DFT results

formula, symmetry, system, theory, result
BaPbTi2O6, R3m, -, DFT (PBE), mean electronic dielectric constant ε∞ 6.383; zero-frequency electronic refractive index (directional average) 2.526; birefringence (ne − no) -0.193
(001) Ge-III surface, -, "hydrogen-terminated film, 10.7 Å thick", DFT (PBE), slab thickness between the outermost non-H nuclei 9.258 angstrom; closest contact distance among atoms other than hydrogen 2.443 angstrom